First-principles data

Task: estimate the PBEsol result for wurtzite-structure AlN with an overall cation-site Y fraction of 16.7% and the dopants filling adjacent cation layers along c in turn (stress-free, Al40Y8N48 cell).
Answer: longitudinal sound speed along c at open circuit 9.13 km/s

Task: estimate the r2SCAN result for wurtzite AlN with 12.5% Zn and 4.17% W on the cation sublattice (stress-free, one quasi-random Al40Zn6W2N48 cell).
Answer: longitudinal sound speed along c at open circuit 9.26 km/s

Q: What does PBEsol give for wurtzite ZnO alloyed with Be at 25% of the cation sites ((0001) film at +3% biaxial strain, one quasi-random Zn36Be12O48 cell) (remark: not checked against measurements)?
A: The longitudinal sound speed along c at open circuit is 6.53 km/s.

Task: estimate the LDA result for wurtzite AlN with 16.7% Zn and 16.7% Ge on the cation sublattice (stress-free, one quasi-random Al32Zn8Ge8N48 cell).
Answer: longitudinal sound speed along c at open circuit 9.51 km/s